According to GGA-PBEsol, Br_Na^× in NaBiF2Br2 (space group P4mm) (under +2% of biaxial strain in the (001) plane, 24-atom cell, from the pure elements) (remark: doubtful: it includes the strain energy of another functional's geometry) has a formation energy of 4.95 eV.
At the GGA-PBE level, a neutral O vacancy in Cu2O (space group Pn-3m) (24-atom cell, O-rich) (remark: doubtful) shows a formation energy of 2.07 eV.
According to MACE-MPA-0 (machine-learned potential), O_i^× in Ti2CN (space group R-3m) (28-atom cell, from the pure elements) has a formation energy of 1.58 eV.
At the GGA-PBE level, V_Zr^× in ordered Hf0.5Zr0.5O2 (space group Cmmm) (24-atom cell, from the pure elements) (remark: doubtful) shows a formation energy of 16.50 eV.
According to DFT-LDA, V_N^× (site 7 of 8) in ZrGe2Si3N8 (space group Pm) (42-atom cell, from the pure elements) (remark: doubtful: it includes the strain energy of another functional's geometry) has a formation energy of 3.87 eV.
According to GGA-PBEsol, a neutral C vacancy (6-fold site) in rhombohedral Al4C3 (space group R-3m) (under -1.5% of biaxial strain in the (0001) plane, 28-atom cell, C-rich) has a formation energy of 2.66 eV.
According to GGA-PBE, V_Se^× in a sheet of TaSe2 (36-atom cell, Se-rich) has a formation energy of 1.69 eV.
According to DFT-LDA, V_N^× (next to 2 Ge, 1 Si and 1 Sn) in ordered Ge2Sn0.5Si0.5N4 (space group R3m) (28-atom cell, from the pure elements) (remark: doubtful: it includes the strain energy of another functional's geometry) has a formation energy of 3.05 eV.
At the MACE-MPA-0+D3(BJ) (machine-learned potential) level, V_N^× (site 4 of 6) in InGa3Al2N6 (space group P3m1) (36-atom cell, from the pure elements) shows a formation energy of 3.91 eV.
At the r²SCAN level, V_Sc^× (site 1 of 2) in ordered Sc0.75Al0.25N (space group C2/m) (32-atom cell, from the pure elements) (remark: doubtful: it includes the strain energy of another functional's geometry) shows a formation energy of 9.65 eV.
According to WC, V_Ta^× in ordered LiTa0.5Nb0.5O3 (space group R3) (40-atom cell, from the pure elements) (remark: doubtful: it includes the strain energy of another functional's geometry) has a formation energy of 17.73 eV.
According to PBE+D3(BJ), V_S^× (site 3 of 4) in TaW2MoS8 (space group P-6m2) (36-atom cell, from the pure elements) has a formation energy of 3.60 eV.
According to PET-MAD-S 1.6 (machine-learned potential), V_Ti^× (site 4 of 5) in Hf2Ti5IrSi8 (space group Pm) (32-atom cell, from the pure elements) has a formation energy of 2.54 eV.
At the PET-OMAD-S (machine-learned potential) level, a neutral Te-on-Ge antisite (site 3 of 4) in SnGe4SeTe4 (space group Cm) (30-atom cell, from the pure elements) (remark: doubtful: it includes the strain energy of another functional's geometry) shows a formation energy of 0.90 eV.
At the PET-OMat-S (machine-learned potential) level, H_i^× in Yb (space group Fm-3m) (27-atom cell, from the pure elements) shows a formation energy of -0.88 eV.
At the GGA-PBE level, H_i^× in HfTaN2 (space group P-6m2) (36-atom cell, from the pure elements) shows a formation energy of 0.36 eV.